DFT results

tetragonal Ag₂CdSiTe₄ [I4̄] was studied in r²SCAN with independent particles and HSE06's gap, at long wavelengths, where its long-wave birefringence by independent particles equals 0.025 and its long-wave refractive index by independent particles equals 2.90.

rhombohedral Sc₂O₃ [R3̄c] was studied in r²SCAN with independent particles and HSE06's gap, at long wavelengths, where its long-wave birefringence by independent particles equals 0.063 and its long-wave refractive index by independent particles equals 1.99. Measurements on Sc2O3 (cubic, Ia-3) find a refractive index of 1.9943 (at 589 nm).

Within r²SCAN+rVV10 with independent particles and HSE06's gap, at long wavelengths, HgIn4P4S [R3m] is found to have a long-wave birefringence by independent particles of 0.052 and a long-wave refractive index by independent particles of 2.98.

orthorhombic Al₈SiO₁₄ [Pmc2₁] was studied in r²SCAN with independent particles and HSE06's gap, at long wavelengths, where its long-wave birefringence by independent particles equals 0.006 and its long-wave refractive index by independent particles equals 1.60.

Within r²SCAN with independent particles and HSE06's gap, at long wavelengths, trigonal SrCd₂P₂ [P3̄m1] is found to have a long-wave birefringence by independent particles of 0.069 and a long-wave refractive index by independent particles of 3.07.

orthorhombic CuMnVO₄ [Cmcm] was studied in r²SCAN+U with independent particles and r²SCAN+U's gap, at long wavelengths, where its long-wave birefringence by independent particles equals 0.291 and its long-wave refractive index by independent particles equals 2.48.

Within r²SCAN+U with independent particles and r²SCAN+U's gap, at long wavelengths, triclinic Gd₂Mo₄O₁₅ [P1̄] is found to have a long-wave birefringence by independent particles of 0.065 and a long-wave refractive index by independent particles of 2.15.

orthorhombic ordered Sb₂Te₁.₅Se₁.₅ [Pmc2₁] was studied in r²SCAN with independent particles and HSE06's gap, at long wavelengths, where its long-wave birefringence by independent particles equals 0.810 and its long-wave refractive index by independent particles equals 4.61.

Within r²SCAN with independent particles and HSE06's gap, at long wavelengths, stannite Cu2ZnGeS4 [I-42m] is found to have a long-wave birefringence by independent particles of 0.121 and a long-wave refractive index by independent particles of 2.62. Experimentally, Cu2ZnGeS4 (phase not stated) has a refractive index of 2.65 (at 886 nm, at photon energy 1.4 eV).

Within r²SCAN with independent particles and HSE06's gap, at long wavelengths, tetragonal Ba₃SiO₅ [I4/mcm] is found to have a long-wave birefringence by independent particles of 0.009 and a long-wave refractive index by independent particles of 1.84.

Within r²SCAN with independent particles and HSE06's gap, at long wavelengths, monoclinic ordered CuAlSe₁.₅S₀.₅ [C2] is found to have a long-wave birefringence by independent particles of 0.035 and a long-wave refractive index by independent particles of 2.47.

orthorhombic CaO₃ [Aea2] was studied in r²SCAN with independent particles and HSE06's gap, at long wavelengths, where its long-wave birefringence by independent particles equals 0.058 and its long-wave refractive index by independent particles equals 1.69.

CoTi2O5 [Cmcm] was studied in r²SCAN+U with independent particles and r²SCAN+U's gap, at long wavelengths, where its long-wave birefringence by independent particles equals 0.130 and its long-wave refractive index by independent particles equals 2.31.

Within r²SCAN with independent particles and HSE06's gap, at long wavelengths, triclinic Pb₄La₂O₇ [P1̄] is found to have a long-wave birefringence by independent particles of 0.074 and a long-wave refractive index by independent particles of 2.14.

Within an independent-particle absorption spectrum (r²SCAN+rVV10, shifted to G0W0's gap), cubic Sr₂AuSb [Fm3̄m] is found to have a long-wave birefringence by independent particles of 0.000, a spread of the onset of absorption between polarisations of 0.00 eV, a long-wave refractive index by independent particles of 4.26, an electronic permittivity by independent particles of 18.17 and a theoretical height of the onset of absorption above the band gap of 0.13 eV.

CsAs2Te4 [P-1] was studied in r²SCAN+rVV10 with independent particles and HSE06's gap, at long wavelengths, where its long-wave birefringence by independent particles equals 0.825 and its long-wave refractive index by independent particles equals 3.46.

cubic ordered Mg₀.₇₅Hg₀.₂₅S [P4̄3m] was studied in r²SCAN with independent particles and HSE06's gap, at long wavelengths, where its long-wave birefringence by independent particles equals 0.000 and its long-wave refractive index by independent particles equals 2.14.

Within r²SCAN+rVV10 with independent particles and HSE06's gap, at long wavelengths, rhombohedral CdGaPS [R3m] is found to have a long-wave birefringence by independent particles of 0.006 and a long-wave refractive index by independent particles of 2.67.

Within r²SCAN with independent particles and HSE06's gap, at long wavelengths, nordenskiöldine (CaSn(BO₃)₂) is found to have a long-wave birefringence by independent particles of 0.071 and a long-wave refractive index by independent particles of 1.72. Experimentally, it has a size of the birefringence of 0.118 (nordenskioldine) and a refractive index of 1.66 (nordenskiöldine, at 589 nm, along c).

rhombohedral YInSe₂ [R3̄m] was studied in an independent-particle absorption spectrum (r²SCAN, shifted to HSE06's gap), where its long-wave birefringence by independent particles equals 0.166, its spread of the onset of absorption between polarisations equals 0.07 eV, its long-wave refractive index by independent particles equals 2.88, its electronic permittivity by independent particles equals 8.27 and its theoretical height of the onset of absorption above the band gap equals 1.02 eV.

monoclinic In₂Se₅ [C2/m] was studied in r²SCAN with independent particles and HSE06's gap, at long wavelengths, where its long-wave birefringence by independent particles equals 0.812 and its long-wave refractive index by independent particles equals 3.22.

Within r²SCAN+U with independent particles and r²SCAN+U's gap, at long wavelengths, tetragonal spinel CuCr₂O₄ is found to have a long-wave birefringence by independent particles of 0.127 and a long-wave refractive index by independent particles of 2.83.

Within r²SCAN+U with independent particles and r²SCAN+U's gap, at long wavelengths, tetragonal CuNiMnO₄ [P4₃22] is found to have a long-wave birefringence by independent particles of 0.030 and a long-wave refractive index by independent particles of 2.94.

monoclinic ordered Ba₀.₄Sr₀.₄Ca₀.₂TiO₃ [Pm] was studied in r²SCAN with independent particles and HSE06's gap, at long wavelengths, where its long-wave birefringence by independent particles equals 0.038 and its long-wave refractive index by independent particles equals 2.19.

Within r²SCAN+rVV10 with independent particles and HSE06's gap, at long wavelengths, CdAl4As4Se [R3m] is found to have a long-wave birefringence by independent particles of 0.048 and a long-wave refractive index by independent particles of 2.78.

Within an independent-particle absorption spectrum (r²SCAN+rVV10, shifted to HSE06's gap), cubic ZnBe₃Se₄ [P4̄3m] is found to have a long-wave birefringence by independent particles of 0.000, a spread of the onset of absorption between polarisations of 0.00 eV, a long-wave refractive index by independent particles of 2.39, an electronic permittivity by independent particles of 5.72 and a theoretical height of the onset of absorption above the band gap of 0.49 eV.

trigonal BaMg₂Sb₂ [P3̄m1] was studied in an independent-particle absorption spectrum (r²SCAN+rVV10, shifted to G0W0's gap), where its long-wave birefringence by independent particles equals 0.043, its spread of the onset of absorption between polarisations equals 0.04 eV, its long-wave refractive index by independent particles equals 2.86, its electronic permittivity by independent particles equals 8.19 and its theoretical height of the onset of absorption above the band gap equals 0.79 eV.

trigonal Rb₂AgRhBr₆ [P3̄m1] was studied in r²SCAN+rVV10 with independent particles and HSE06's gap, at long wavelengths, where its long-wave birefringence by independent particles equals 0.007 and its long-wave refractive index by independent particles equals 2.01.

triclinic YZr₄O₉ [P1] was studied in r²SCAN with independent particles and HSE06's gap, at long wavelengths, where its long-wave birefringence by independent particles equals 0.550 and its long-wave refractive index by independent particles equals 2.51.

Within r²SCAN+rVV10 with independent particles and HSE06's gap, at long wavelengths, monoclinic Ag₂HgSiSe₂S₂ [C2] is found to have a long-wave birefringence by independent particles of 0.069 and a long-wave refractive index by independent particles of 2.69.

Within r²SCAN with independent particles and HSE06's gap, at long wavelengths, rhombohedral SbSiTe₃ [R3̄] is found to have a long-wave birefringence by independent particles of 0.611 and a long-wave refractive index by independent particles of 3.69.

Within r²SCAN with independent particles and HSE06's gap, at long wavelengths, LaSc(BO3)2 [R-3] is found to have a long-wave birefringence by independent particles of 0.057 and a long-wave refractive index by independent particles of 1.79.